crystal; system; method; remark; isotropic ⁶⁷Zn hyperfine coupling [MHz]; principal ⁶⁷Zn hyperfine value (smallest in size) [MHz]; principal ⁶⁷Zn hyperfine value (middle in size) [MHz]; principal ⁶⁷Zn hyperfine value (largest in size) [MHz]
a-InGaZnO4 cooled at a rate of 3 × 10¹² K/s; "Zn atom (neighbours O at 1.89, 1.98, 2.05 and 2.13 Å; nearest metal In at 2.83 Å; 2.56 Å from the defect) at interstitial H (charge 0; as H on metal; nearest metals Zn at 1.8 Å, Ga at 2.2 Å, Zn at 2.4 Å, Zn at 2.6 Å and Ga at 2.7 Å)"; HSE06 on r²SCAN geometries; "a learned potential made the glass; the isotropic part lacks core polarization; this form is never the stable one in HSE06"; -12.5; -12.1; -12.5; -12.8